PbBr2 (space group P63mc), sheet, 1 layer / rev-vdW-DF2 / ionization potential: 7.18 eV
ordered W₀.₅Mo₀.₅SSe (space group P6̄m2), Fe atom occupying a Mo lattice site, 1 in 4 / MACE-MPA-0+D3(BJ) (machine-learned potential) / substitution energy: 2.25 eV
MoW₂ (space group I4/mmm), (001) surface, 9.4 Å film / DFT-PBEsol / electronic DOS in a window of about ±0.2 eV centered on the Fermi energy: 1.028 states/eV per atom
O₄TaW (space group Cmmm) / DFT-PBEsol / formation enthalpy: -2.29 eV/atom